Simulation summary

r2SCAN meta-GGA gives Ga2SSe2 (space group Cm) a calculated smallest direct gap of 1.204 eV.